First-principles data

When NaZnCl₃ (space group R3̄) is calculated with LDA, the bulk modulus is 41 GPa.
When Rb2CuBi (space group Cmcm) is calculated with PET-OMat-S (machine-learned potential), the bulk modulus is 14 GPa.
When Y₆Al₅InO₁₈ (space group Cm) is calculated with PBEsol, the bulk modulus is 172 GPa.
We ran PBEsol on PdNi₄Zn₅ (space group P4/mmm) and found that its bulk modulus is 172 GPa.
When ordered K₀.₇₅Rb₀.₂₅F (space group Cmmm) is calculated with PET-MAD-S 1.6+D3(BJ) (machine-learned potential), the bulk modulus is 36 GPa.
We ran PET-OMat-S (machine-learned potential) on SrMgCu2Zn2 (space group P-3m1) and found that its bulk modulus is 52 GPa.
We ran PBEsol on ScInSe2 (space group R3m) and found that its bulk modulus is 46 GPa.
We ran SevenNet-l3i5 (machine-learned potential) on Au₂Cu₂In (space group C2/m) and found that its bulk modulus is 102 GPa.
When Fe₂RuGa₃ (space group P4/mmm) is calculated with SevenNet-l3i5 (machine-learned potential), the bulk modulus is 159 GPa.
We ran HSE06 on BaAg₂Sn₃ (space group P6/mmm) and found that its bulk modulus is 51 GPa.
When Cu₄Zn₂Ge₂Se₅S₃ (space group P1) is calculated with PBEsol, the bulk modulus is 74 GPa.
We ran PET-OMAD-S (machine-learned potential) on Ta3TiW4 (space group P4/mmm) and found that its bulk modulus is 218 GPa.
We ran PBEsol on BaPdSb (space group P-6m2) and found that its bulk modulus is 58 GPa.
We ran PBEsol on LaZnGaAl2 (space group Imm2) and found that its bulk modulus is 77 GPa.
We ran PBEsol on Ti₂NbZn₃ (space group P4/mmm) and found that its bulk modulus is 135 GPa.
When NiIr₅ (space group P6̄m2) is calculated with PET-OMat-S (machine-learned potential), the bulk modulus is 310 GPa.
We ran SevenNet-0 (machine-learned potential) on BaSrCoPdN (space group Imma) and found that its bulk modulus is 58 GPa.
We ran PET-MAD-S 1.6 (machine-learned potential) on In4GaAs4Sb (space group R3m) and found that its bulk modulus is 54 GPa.
When CdCN2 (space group R-3m) is calculated with PBEsol, the bulk modulus is 98 GPa.
When InAlO₃ (space group R3̄) is calculated with PBEsol, the bulk modulus is 198 GPa.
When Au₂In₃Sn (space group R3m) is calculated with PET-OMAD-S (machine-learned potential), the bulk modulus is 68 GPa.
We ran SevenNet-l3i5+D3(BJ) (machine-learned potential) on RbKNaTiOF5 (space group Imm2) and found that its bulk modulus is 45 GPa.
When LaPtZnAl₂ (space group I4mm) is calculated with SevenNet-l3i5 (machine-learned potential), the bulk modulus is 84 GPa.
We ran PET-OMat-S (machine-learned potential) on Li2ScGaTe4 (space group I-4) and found that its bulk modulus is 24 GPa.